DFT results

r2SCAN meta-GGA run on PbCd₄Se₅ (I4̄, #82) finished: lowest optical phonon at the zone centre (negative if imaginary) = 40.60 cm⁻¹
SevenNet-l3i5 (machine-learned potential) run on Ta₂Co₃NiSi₄ (C222, #21) finished: lowest optical phonon at the zone centre (negative if imaginary) = -56.57 cm⁻¹
GGA-PBEsol run on Fr₂PdH₄ (I4/mmm, #139) finished: lowest optical phonon at the zone centre (negative if imaginary) = 25.67 cm⁻¹, mean electronic relative permittivity = 3.169, long-wavelength refractive index (mean over directions) = 1.780, birefringence (extraordinary less ordinary index) = 0.003
r2SCAN meta-GGA run on Lu3NbO7 (Cmcm), on the lattice of La3NbO7 finished: lowest optical phonon at the zone centre (negative if imaginary) = -127.9 cm⁻¹, mean electronic relative permittivity = 4.549, long-wavelength refractive index (mean over directions) = 2.133
PET-OMat-S (machine-learned potential) run on Zr₄NiGa (P4/mcc, #124) finished: lowest optical phonon at the zone centre (negative if imaginary) = 87.45 cm⁻¹
PET-OMat-S (machine-learned potential) run on Pd₄Cu₂InGa (I4/mmm, #139) finished: lowest optical phonon at the zone centre (negative if imaginary) = 29.01 cm⁻¹
GGA-PBEsol run on Zr₂Pd₂InAs (I4̄2d, #122) finished: lowest optical phonon at the zone centre (negative if imaginary) = 101.8 cm⁻¹
MACE-MPA-0 (machine-learned potential) run on CdBe₃Se₂Te₂ (R3m, #160) finished: lowest optical phonon at the zone centre (negative if imaginary) = 40.33 cm⁻¹